DFT results

SevenNet-0 (machine-learned potential) gives a neutral vacant sulfur site (site 2 of 5) in Hf$_{4}$ZrS$_{10}$ in P$\bar{3}$m1 (60 atoms per supercell, pure elements as reference) (remark: doubtful: it includes the strain energy of another functional's geometry) a formation energy of 2.9 eV.
r²SCAN predicts that a neutral vacant tungsten site in WMn$_{2}$ in Fd$\bar{3}$m (24-atom host supercell, W-rich regime) has a formation energy of 3.7 eV.
HSE06 predicts that a neutral oxygen interstitial defect in Ru$_{5}$CuAl$_{6}$ in Immm (24 atoms per supercell, pure elements as reference) (remark: doubtful: it includes the strain energy of another functional's geometry) has a formation energy of -0.5 eV.
PBEsol gives a neutral Ca vacancy (8-fold site) in Ca3Au4Sn in R-3m (32-atom cell, from the pure elements) a formation energy of 2.4 eV.